Calculated properties

formula, symmetry, method, "calculated direct gap Eg,dir [eV]"
gallium aluminum nitride GaAlN₂, P3m1, HSE06@PBE, 4.092